First-principles data

According to PBEsol, W_Mo in rhombohedral molybdenum indium fluoride MoInF₆ (R-3) (substitution level 1/4) has a M_tot per cell of 6 Bohr magnetons and a highest spin moment of any atom of 1.896 Bohr magnetons.